Simulation summary

Ag1 Sn1 [Cmcm]
functional: DFT (PBEsol)
theoretical density: 8.783 g/cm3
mean NN distance: 2.845 Å
a: 3.661 Å
cell length b: 10.51 Å
lattice constant c: 4.453 Å
average distance from the Sn site to its 13 nearest neighbors: 3.274 Å